* Pt5In in C2/m, neutral vacancy on the In sublattice (V_In), 36-atom cell: r2SCAN meta-GGA avg. 1NN radial relaxation around the defect (+ outward, − inward) -0.073 Å, max. displacement of host atoms 0.094 Å
* magnesium boronitride in P4/mmm, neutral vacancy on the B sublattice (V_B), 56-atom cell: r2SCAN meta-GGA avg. 1NN radial relaxation around the defect (+ outward, − inward) 0.295 Å, max. displacement of host atoms 0.295 Å
* Sr2Au2Al in C2/m, neutral Sr vacancy (8-fold site), 30-atom cell: r2SCAN meta-GGA avg. 1NN radial relaxation around the defect (+ outward, − inward) 0.168 Å, max. displacement of host atoms 0.541 Å
* La3Pt4Zn4 in C2/m, neutral vacancy on the La sublattice (V_La) (12-fold site), 33-atom cell: r2SCAN meta-GGA avg. 1NN radial relaxation around the defect (+ outward, − inward) -0.088 Å, max. displacement of host atoms 0.287 Å
* Cd6ZnS4Se3 in R3m, neutral vacancy on the Cd sublattice (V_Cd) (site 4 of 6), 42-atom cell: r2SCAN meta-GGA avg. 1NN radial relaxation around the defect (+ outward, − inward) -0.073 Å, max. displacement of host atoms 0.135 Å
* Mn2CrGeS6 in R3, neutral vacancy on the Mn sublattice (V_Mn) (site 1 of 2), 30-atom cell: r2SCAN meta-GGA avg. 1NN radial relaxation around the defect (+ outward, − inward) 0.060 Å, max. displacement of host atoms 0.434 Å
* Ti2MoBi in P4/mmm, neutral Mo-on-Ti antisite, 32-atom cell: r2SCAN meta-GGA avg. 1NN radial relaxation around the defect (+ outward, − inward) -0.006 Å, max. displacement of host atoms 0.016 Å
* ScNi7 in P-6m2, neutral vacancy on the Ni sublattice (V_Ni) (site 1 of 3), 24-atom cell: DFT (PBEsol) avg. 1NN radial relaxation around the defect (+ outward, − inward) -0.013 Å, max. displacement of host atoms 0.028 Å
* NbTi5O12 in C2/m, neutral O vacancy (site 1 of 5), 36-atom cell: r2SCAN meta-GGA avg. 1NN radial relaxation around the defect (+ outward, − inward) 0.367 Å, max. displacement of host atoms 0.420 Å
* ordered Sn0.8Ge0.2S0.9Se0.1 in P1, neutral vacancy on the Sn sublattice (V_Sn) (site 5 of 8), 40-atom cell: DFT (PBEsol) avg. 1NN radial relaxation around the defect (+ outward, − inward) 0.049 Å, max. displacement of host atoms 0.238 Å
* ZnInGeN3 in P2_1, neutral vacancy on the Zn sublattice (V_Zn), 36-atom cell: r2SCAN meta-GGA avg. 1NN radial relaxation around the defect (+ outward, − inward) 0.170 Å, max. displacement of host atoms 0.276 Å
* Ti2ZnAl3 in P6_3/mmc, neutral Al on the Zn site (Al_Zn), 36-atom cell: r2SCAN meta-GGA (remark: doubtful: the result may have an error that comes from the set-up or the analysis) avg. 1NN radial relaxation around the defect (+ outward, − inward) 0.051 Å
* Sc4O in Pm-3m, neutral vacancy on the Sc sublattice (V_Sc) (12-fold site), 35-atom cell: r2SCAN meta-GGA avg. 1NN radial relaxation around the defect (+ outward, − inward) -0.012 Å, max. displacement of host atoms 0.164 Å
* NbRu2Fe in Fm-3m, neutral vacancy on the Ru sublattice (V_Ru), 32-atom cell: r2SCAN meta-GGA avg. 1NN radial relaxation around the defect (+ outward, − inward) -0.062 Å, max. displacement of host atoms 0.086 Å
* IrPdSi in F-43m, neutral Pd vacancy, 48-atom cell: r2SCAN meta-GGA avg. 1NN radial relaxation around the defect (+ outward, − inward) -0.163 Å, max. displacement of host atoms 0.163 Å
* ordered In0.375Ga0.25Al0.375As in Cm, neutral As on the Al site (As_Al) (site 2 of 3), 48-atom cell: r2SCAN meta-GGA avg. 1NN radial relaxation around the defect (+ outward, − inward) 0.142 Å, max. displacement of host atoms 0.177 Å
* Y3In4 in R-3, neutral Y vacancy, 28-atom cell: r2SCAN meta-GGA avg. 1NN radial relaxation around the defect (+ outward, − inward) -0.252 Å, max. displacement of host atoms 0.796 Å
* Pt2Pd4B in Fddd, neutral vacancy on the B sublattice (V_B), 28-atom cell: r2SCAN meta-GGA avg. 1NN radial relaxation around the defect (+ outward, − inward) -0.086 Å, max. displacement of host atoms 0.087 Å
* strontium pyroniobate in C2/m, neutral vacancy on the O sublattice (V_O) (2-fold site), 33-atom cell: HSE06 hybrid DFT avg. 1NN radial relaxation around the defect (+ outward, − inward) -0.336 Å, max. displacement of host atoms 0.395 Å
* In3AlN3As in Pm, neutral vacancy on the In sublattice (V_In) (site 3 of 3), 32-atom cell: r2SCAN meta-GGA avg. 1NN radial relaxation around the defect (+ outward, − inward) 0.221 Å, max. displacement of host atoms 0.597 Å
* Ba2YB2O6Cl in P2_1/m, neutral vacancy on the O sublattice (V_O) (site 2 of 4), 48-atom cell: r2SCAN meta-GGA avg. 1NN radial relaxation around the defect (+ outward, − inward) -0.135 Å, max. displacement of host atoms 0.139 Å
* La2Ir3PdAl4 in P-4m2, neutral Al on the Pd site (Al_Pd), 40-atom cell: r2SCAN meta-GGA avg. 1NN radial relaxation around the defect (+ outward, − inward) 0.081 Å, max. displacement of host atoms 0.099 Å
* CsLa2CuSe4 in Cmcm, neutral vacancy on the La sublattice (V_La), 32-atom cell: r2SCAN meta-GGA avg. 1NN radial relaxation around the defect (+ outward, − inward) 0.054 Å, max. displacement of host atoms 0.270 Å
* CaZrIr2 in P4/mmm, neutral vacancy on the Ca sublattice (V_Ca), 32-atom cell: r2SCAN meta-GGA avg. 1NN radial relaxation around the defect (+ outward, − inward) -0.043 Å, max. displacement of host atoms 0.245 Å